First-principles data

Crystal; Space group; System; Method; Remark; Result
BaSnAs; P21/m; -; r²SCAN+SOC; doubtful; average DOS within approximately ±0.2 eV of the Fermi level 0.436 states/eV per atom
C15 NaPt2; Fd-3m, No. 227; -; r²SCAN+SOC; doubtful; average DOS within approximately ±0.2 eV of the Fermi level 0.429 states/eV per atom
Mo7Ir; Pm-3, No. 200; -; optB88-vdW; doubtful; average DOS within approximately ±0.2 eV of the Fermi level 0.750 states/eV per atom
Nb2Fe; P-3m1, No. 164; P = 2.5 GPa; PBEsol+SOC; -; average DOS within approximately ±0.2 eV of the Fermi level 0.760 states/eV per atom
BaPtSb2; P2/m; -; HISS+SOC; -; average DOS within approximately ±0.2 eV of the Fermi level 0.107 states/eV per atom
AgGaSi5; P4/mmm, No. 123; -; LDA; -; average DOS within approximately ±0.2 eV of the Fermi level 0.369 states/eV per atom
C15 TiCo2; Fd-3m, No. 227; (110) plane strained biaxially by +3%; r2SCAN; -; "average DOS within approximately ±0.2 eV of the Fermi level 1.423 states/eV per atom; strain energy 26.59 meV per atom; mean in-plane stress (negative in compression) 11.19 GPa"
LuNi4Ge; F-43m, No. 216; -; optB88-vdW; -; average DOS within approximately ±0.2 eV of the Fermi level 0.871 states/eV per atom
ordered Hf0.75Zr0.25N; Cmmm, No. 65; -; vdW-DF3-opt1; -; average DOS within approximately ±0.2 eV of the Fermi level 0.317 states/eV per atom
YN2; C2/c, No. 15; -; GAM; -; average DOS within approximately ±0.2 eV of the Fermi level 0.545 states/eV per atom
Pt3Cd; Pm-3m, No. 221; +1.6% (001) biaxial strain, out-of-plane dimension fixed; WC; -; "average DOS within approximately ±0.2 eV of the Fermi level 0.967 states/eV per atom; mean magnitude of the group velocity on the Fermi surface 4.121 10⁵ m/s"
La4Cu3Zn; P4/mmm, No. 123; P = 8 GPa; MS-PBEl; -; average DOS within approximately ±0.2 eV of the Fermi level 0.964 states/eV per atom